Calculated properties

G0W0@ωB97X-D3(BJ)//ωB97X-D3(BJ) gives gaseous SbMe2(SMe) (name: (methanethiolato)dimethylantimony) (remark: not checked against measurements) a binding energy of occupied level 8 (counted from the highest, with levels of like energy grouped) of 14.8 eV, a binding energy of occupied level 9 (counted from the highest, with levels of like energy grouped) of 16.5 eV, a binding energy of occupied level 10 (counted from the highest, with levels of like energy grouped) of 20.1 eV, a binding energy of occupied level 11 (counted from the highest, with levels of like energy grouped) of 22.0 eV, a binding energy of occupied level 12 (counted from the highest, with levels of like energy grouped) of 22.8 eV and a binding energy of occupied level 13 (counted from the highest, with levels of like energy grouped) of 23.9 eV. HSE06 predicts that Zn on Ga's site next to a vacancy of N in wurtzite GaN (space group P63mc) (charge +1, spin 1/2, about Cs symmetry, nucleus: Ga with 3 N at 1.90 Å, with the most spin, mean of 2 alike) (remark: this charge is never the stable one) has a quadrupole coupling eQVzz/h of ⁶⁹Ga of 77.1 MHz, a field-gradient asymmetry η of 0.03, a net spin on the atom (in its Voronoi cell) of 0.190 electrons, a net s spin on the atom (in its PAW sphere) of 0.009 electrons, a net p spin on the atom (in its PAW sphere) of 0.050 electrons and a net d spin on the atom (in its PAW sphere) of 0.008 electrons.